Calculated properties

formula, space group, system, observed, theory, remark, result
Li₂Ti₃Pt₂AuAl₃, Imm2, -, -, "B3LYP, of the electrons alone, at long wavelengths", -, birefringence 0.063; refractive index 4.393
Cs₂PbMgTe₄, Fddd, -, -, r2SCAN+rVV10, -, net magnetic moment 0.0 μB/atom
W₃B₂, Immm, -, -, PBEsol, -, formation energy -0.2 eV/atom
Heusler Co₂MnSn, -, -, "ordered moment 3.6 μB (L2_1, for Mn); Co2MnSn (Fm-3m): saturation magnetisation 0.993 T (298 K, effective magnetisation, includes small anisotropy contribution; 100 nm film, ferromagnetic resonance)", r2SCAN, -, largest atomic moment 3.40 μB; magnetisation 1.15 T; size of the spin polarisation at Fermi level 29 %; lead of parallel spins over the best other order 103 meV per magnetic atom
Zr₃MoC₄, R-3m, -, -, r2SCAN, -, formation energy -0.7 eV/atom
TlSb₃S₅, P2₁/c, -, -, DD-RSH-CAM with spin-orbit coupling, -, calculated band gap 2.1 eV
protoenstatite (MgSiO₃), -, (110)-oriented surface, -, r2SCAN, -, ionization energy 7.4 eV
ordered BeTe₀.₈Se₀.₂, R3m, temperature: 300, -, "Boltzmann equation in PET-MAD, on a structure that the potential relaxed and DFT didn't", -, "mean lattice thermal conductivity at 300 K by the Boltzmann equation in a learned potential 36.58 W/(m K); lattice thermal conductivity in its best direction at 300 K by the Boltzmann equation in a learned potential 42.01 W/(m K); lattice thermal conductivity in its worst direction at 300 K by the Boltzmann equation in a learned potential 25.74 W/(m K); ratio of the best direction's lattice thermal conductivity to the worst's at 300 K by the Boltzmann equation in a learned potential 1.63; mean lattice thermal conductivity with one isotope of each element at 300 K by the Boltzmann equation in a learned potential 50.98 W/(m K); mean width of the phonons, as a share of their frequency, at 300 K by the Boltzmann equation in a learned potential 0.44 %"
CoNi₄Be₈, I4/mmm, -, -, r2SCAN, the magnetic order is undecided, largest atomic moment 0.35 μB; magnetisation 0.09 T; size of the spin polarisation at Fermi level 2 %; lead of parallel spins over the best other order 2 meV per magnetic atom
K₂ZnSiS₄, C2/c, -, -, HSE06, -, calculated band gap 4.3 eV
FeSbO₄, P2₁/c, -, -, r2SCAN+U, -, calculated band gap 2.5 eV
Hf₂AlN MAX phase, -, -, -, r2SCAN, -, bulk modulus 166 GPa